* InGa3Al2N6 (P3m1), +2.4% (0001) biaxial strain: PBE unit-cell parameter a 3.321 Å, lattice constant c 15.69 Å, crystallographic density Dx 5.120 g/cm3, average nearest-neighbor distance 1.964 Å, minimum first-shell coordination distance d_min of N 1.901 Å, distance from N to its farthest first-shell neighbor 2.214 Å
* MoSeTe, sheet: LDA unit-cell parameter a 3.361 Å, average nearest-neighbor distance 2.574 Å, vertical distance between the top and bottom atoms 3.462 Å
* BaNi2AsSb (I4mm): PBEsol unit-cell parameter a 4.267 Å, lattice constant c 11.49 Å, crystallographic density Dx 7.164 g/cm3, average nearest-neighbor distance 2.593 Å, minimum first-shell coordination distance d_min of Ni 2.346 Å, distance from Ni to its farthest first-shell neighbor 2.500 Å
* rock-salt zirconium mononitride: PBEsol unit-cell parameter a 4.552 Å, crystallographic density Dx 7.409 g/cm3, average nearest-neighbor distance 2.276 Å, minimum first-shell coordination distance d_min of N 2.276 Å, distance from N to its farthest first-shell neighbor 2.276 Å [expt.: a = 4.56 Å (cubic, 298 K), density 7.35 g/cm³ (theoretical full density)]